DFT results

DFT (r2SCAN) run on alpha-cristobalite GeO2, silver dopant on a germanium site, site fraction 1/8 finished: substitution energy = 8.11 eV
hybrid DFT (HSE06) run on rhombohedral In2Ga2N3As [R3m, no. 160], zinc dopant on an indium site (4-fold site), site fraction 1/8 (remark: doubtful: it includes the strain energy of another functional's geometry) finished: substitution energy = -0.11 eV
DFT (r2SCAN) run on monoclinic Sn4S6SeTe [Cm, no. 8], gallium dopant on a tin site (next to 5 S and 1 Te), site fraction 1/8 finished: substitution energy = 0.51 eV
rVV10 run on rhombohedral Pt3GaO8 [R-3m, no. 166], mercury dopant on a gallium site, site fraction 1/4 finished: substitution energy = 4.76 eV